Simulation summary

crystal; space group; system; functional; remark; result
diamond cubic Si; Fd-3m; interstitial Be, net spin 1 μB at charge +1 and 0 μB at charge 0, in a metastable form at charge 0; r2SCAN meta-GGA; such values missed their lab check; "spectral width of the emission at T = 0 K (e⁻ capture, initial q = +1) 0.06 eV; free-to-bound emission linewidth at 0 K (hole capture in charge state 0) 0.08 eV"
m-HfO2; -; Ta_i, net spin 0 μB at charge +5 and 1 μB at charge +4; HSE06 hybrid DFT; "the same atoms are lower as another defect; an unsure charge correction; such values missed their lab check"; spectral width of the emission at T = 0 K (e⁻ capture, initial q = +5) 0.51 eV
beta-Si3N4; No. 176; Os_Si, net spin 2 μB at charge -4 and 1 μB at charge -5, in a metastable form at charge -5; HISS; "one charge is never the lowest (negative U); the spin is unsure; an unsure charge correction; such values missed their lab check"; free-to-bound emission linewidth at 0 K (hole capture in charge state -5) 0.54 eV
wurtzite AlN; -; Vac_Al, net spin 1 μB at charge -2 and 0 μB at charge -3, in a metastable form at charge -2; HSE06 hybrid DFT; such values missed their lab check; spectral width of the emission at T = 0 K (e⁻ capture, initial q = -2) 0.57 eV